Simulation summary

Ag2SnGeBr6 in R3 (-1.5% uniaxial strain along [0001]) was studied in DD-r2SCANH, where its calculated lowest direct bandgap equals 4.488 eV.
Within HSE, TiNi2As2 in P-3m1 is found to have a calculated band gap Eg of 0.0 eV.
Mg3PtSi3Ge2 in P-62m (on the lattice of Mg3PtGa3Ge2) was studied in HISS, where its density of states N(E) averaged over approximately EF ± 0.2 eV equals 0.246 states/eV per atom.
Tl3NbSe4 in I-43m was studied in GGA-PBEsol, where its V/N equals 30 A^3/atom.